Simulation summary

Crystal, Symmetry, System, Method, Result
trigonal Pt2Ag, P3, -, r²SCAN, average DOS within approximately ±0.4 eV of the Fermi level 0.773 states/eV per atom
orthorhombic In2SnMoO8, Cmmm, "neutral Sn_In center, 24-atom cell", GGA-PBEsol, calculated max. energy gap near EF 0.854 eV; calculated occupied-unoccupied gap 0.000 eV
Li2ZnSi, P63/mmc, -, LDA, average DOS within approximately ±0.2 eV of the Fermi level 0.088 states/eV per atom
CaMg5Sc4, P4/mmm, "neutral Sc vacancy (next to 8 Mg and 6 Sc), 40-atom cell", LDA, average DOS within approximately ±0.4 eV of the Fermi level 1.136 states/eV per atom